Simulation summary

formula & space group & system & method & remark & result \\
\hline
cubic Ho3AlC & Pm-3m, no. 221 & - & r2SCAN+SOC & The undoped crystal's own electrons and holes change the coefficient by 10 μV/K or more up to 10²⁰ per cm³ at 300 K, up to 10²¹ at 600 K and up to 10²¹ at 900 K, and the second set's often at heavier doping and lower temperature too. Those values, of which some even have their sign reversed, hang on the overlap, and on giving electrons and holes the same relaxation time. r2SCAN can close a real gap. In the DFT code and without spin-orbit coupling, HSE06 gives these bands no gap & intrinsic S at 300 K -32 μV K⁻¹; intrinsic S at 600 K -27 μV K⁻¹; intrinsic S at 900 K -24 μV K⁻¹ \\
cubic Li9NS3 & Pm-3m, no. 221 & - & r2SCAN & - & volume per atom 12.7 Å³/atom \\
PbBiO2Cl & Cmcm & - & r2SCAN & - & centre of the most intense infrared absorption band 301 cm-1; IR intensity of the most intense mode 1073 km/mol; total intensity of the IR-active modes 3588 km/mol; max. polar LO freq. 561 cm-1 \\
triclinic Ge8Se7S & P-1, no. 2 & - & HSE06+SOC & - & undoped conductivity σ divided by scattering time τ at 900 K 0.0028 ×10¹⁸ per Ω m s \\
Pb3Zn3WO6(PO4)2 & P321 & - & r2SCAN & without LO-TO splitting & maximum zone-center phonon frequency (no LO-TO splitting) 1068 cm-1 \\
sillenite Bi12GeO20 & - & conduction-band electrons & r2SCAN+SOC & - & 600 K Seebeck coefficient when doped to 1e+18 carriers per cubic centimeter -632 μV K⁻¹; 600 K Seebeck coefficient when doped to 1e+19 carriers per cubic centimeter -434 μV K⁻¹; 600 K Seebeck coefficient when doped to 1e+20 carriers per cubic centimeter -241 μV K⁻¹; 600 K Seebeck coefficient when doped to 1e+21 carriers per cubic centimeter -78 μV K⁻¹ \\
orthorhombic Ba2ZnSb2 & Ibam, no. 72 & - & r2SCAN+rVV10 & - & Ba RMS displacement per axis at 298 K 0.115 Å; Zn RMS displacement per axis at 298 K 0.115 Å; Sb RMS displacement per axis at 298 K 0.107 Å \\
α-AgSbS2 & C2/c, no. 15 & - & r2SCAN & - & largest phonon frequency in the Brillouin zone 336 cm-1; highest long-wavelength LO phonon frequency ω_LO 336 cm-1; ⟨ω_ph⟩ 159 cm-1; Debye temperature from the mean phonon frequency 304 K; maximum phonon gap 42 cm-1; zero-point vibrational energy 29.5 meV per atom \\